Formula, Case, Theory, Remark, Shortest distance from the molecule's Hf to an inhibitor's N [Å], Height of the precursor's Hf relative to the undisturbed layer's topmost non-H atom [Å], Bader net charge of the adsorbate [e]
amorphous Si3N4 with 4.3 NH2 and 4.3 NH per nm², "(cyclopentadienyl)tris(dimethylamido)hafnium adsorbed on a full inhibitor layer of 1,2,4-triazole (bound by triazole + NH2* → C2H2N3* + NH3; 3.4 per nm²), 1.16 nm² cell", r²SCAN+rVV10, one patch of a glass that a learned potential made; the slab has a lower form, 2.56, 2.1, 0.00